First-principles data

According to rev-vdW-DF2, CoO(EtCp) adsorbed on Co(0001) has a net Bader charge of the adsorbate of -0.57 e, a ΔWF on adsorption, 0.85 nm² per adsorbate of -1.14 eV and a highest harmonic wavenumber of the adsorbate of 3142 1/cm.

At the transition-state theory on RPBE with r2SCAN+rVV10's prefactor level, a single Mo adatom on the Os(0001) surface (remark: the same calculation in r2SCAN+rVV10 missed its lab check on barriers) shows a jump rate per path along the easiest diffusion direction at 25 °C of 450 s⁻¹, a jump rate per path along the easiest diffusion direction at 100 °C of 43000 s⁻¹, a jump rate per path along the easiest diffusion direction at 250 °C of 7.7e+06 s⁻¹ and a jump rate per path along the easiest diffusion direction at 400 °C of 1.4e+08 s⁻¹.

According to transition-state theory on ωB97M-V//r2SCAN+rVV10, tetraisopropoxohafnium adsorbed on a full inhibitor layer of acetylacetone (enol) (bound by Hacac + NH2* → C5H7O2* + NH3; 3.4 per nm²) on a-Si3N4 with an areal density of 4.3 per nm² for NH2 and 4.3 per nm² for NH (1.16 nm² cell, gas at 10 Pa) (remark: not checked against measurements; crowded by its periodic images; one patch of a glass that a learned potential made; the slab has a lower form; with estimated vibrations) has a log10(equilibrium coverage) of the molecularly adsorbed species at 250 °C, as a fraction of sites and with reactions neglected of -5.0.

At the HSE06 hybrid DFT level, titanium on the yttrium site in bixbyite yttria (on the 8a site with 6 O neighbours at a mean 2.28 Å) (remark: the carriers may be the host's own; a charge may not be stable; a further charge may be stable; this method missed its lab check) shows a lower limit of the stable charge states of -1 e.

According to DFT-LDA, strontium- and hafnium-codoped wurtzite GaN, with 12.5% and 12.5% of cation sites occupied, respectively (stress-free, one quasi-random Ga36Sr6Hf6N48 cell) (remark: not checked against measurements) has a piezoelectric coupling coefficient kt^2 of 3.2 %.

According to transition-state theory on rev-vdW-DF2//r2SCAN+rVV10, the reaction Mo(CO)6 → Mo(CO)5* + CO at a full inhibitor layer of butylamine (bound by BuNH2 + OH* → C4H10N* + H2O; 3.6 per nm²), less one molecule per cell, on amorphous Al2O3 with 7.2 OH per nm² (1.11 nm² cell, gas at 10 Pa) (remark: not checked against measurements; an unconfirmed saddle; one patch of a glass that a learned potential made; the separated products may be too high; the slab has a lower form; with estimated vibrations) has a log₁₀ of the net reaction rate per surface site (s⁻¹) at 150 °C, side reactions ignored of -8.4, a log₁₀ of the net reaction rate per surface site (s⁻¹) at 250 °C, side reactions ignored of -6.7 and a log₁₀ of the net reaction rate per surface site (s⁻¹) at 350 °C, side reactions ignored of -5.6.

At the rev-vdW-DF2//r2SCAN+rVV10 level, the reaction In* + F* + C2H6(g) → In(C2H5)* + HF(g) at a top In atom (originally bonded to 3 O and 3 F) on fluorinated bixbyite In2O3(111), with 3.4 F per nm² (1.78 nm² cell) (remark: not checked against measurements; a state may be metastable) shows a reaction energy ΔE for taking up the ligand of 1.89 eV.

According to DD-PBE0 on HSE06 geometries, Nb on Hf's site in monoclinic HfO2 (P21/c) (charge -1, spin 1, about C1 symmetry, nucleus: O with 3 Hf at 2.11 to 2.21 Å and 1 Nb at 2.26 Å, 2.26 Å from the atom with the most spin) has a ¹⁷O isotropic hyperfine coupling constant of 1.57 MHz, a ¹⁷O dipolar hyperfine coupling T (A∥ = a_iso + 2T) of 1.01 MHz, a ¹⁷O nuclear quadrupole coupling e²Qq/h of -1.04 MHz and an integrated spin magnetization in the atom's Voronoi volume of 0.047 electrons.